Calculated properties

formula & system & method & remark & result \\
\hline
low-quartz SiO2(0001), initially bare with surface Si-O-Si linkages, after 1.4 O per square nanometer are each substituted with 2 F & reaction O(surface) + 2 HF(g) → 2 F(surface) + H2O(g), periodic surface cell, 1.44 nm² in area & RPBE//r2SCAN+rVV10 & not checked against measurements & mean reaction energy (from zero up to this coverage) -1.71 eV; mean reaction energy (from 0.7 per nm² up to this coverage) -1.64 eV \\
amorphous phase of In-Ga-Zn-O with 2:2:1 cation stoichiometry & O atom (of a hydroxyl; neighbours Ga at 1.86 Å (which has 4 O), In at 2.31 Å (6 O), Zn at 2.39 Å (5 O); H at 0.973 Å; 0.97 Å from the defect) at interstitial H (charge +1; as a hydroxyl; nearest metals Ga at 2.4 Å, In at 2.5 Å, Zn at 2.8 Å, Ga at 2.9 Å and In at 3.4 Å) & r2SCAN with half a core hole & such values missed their lab check; a learned potential made the glass & shift of the onset of the O K-edge absorption (relative to the same atom without the defect) 2.41 eV; shift of the centroid of the O K-edge absorption (relative to the same atom without the defect) 1.24 eV \\
Ag in place of one Ni atom 0.3 Å below the Ni/Si-terminated NiSi(111) surface & axes b < a < c & RPBE on rescaled rev-vdW-DF2 geometries & the same calculation in rev-vdW-DF2 missed its lab check on pure metals & substitution energy (Ag taken from solid Ag, Ni returned to ferromagnetic solid Ni) 1.13 eV; segregation energy (from the like site 4.0 Å deep, negative if this site is favored) -1.20 eV \\
Lu-doped wurtzite Al0.75Sc0.25N with Lu on 8.33% of cation sites & stress-free, one Al32Sc12Lu4N48 SQS, most favourable unconstrained ferroelectric reversal path identified in a cell of 48 f.u. & HSE06 on r2SCAN+rVV10 geometries & - & computed band gap (at the transition state) 3.9 eV \\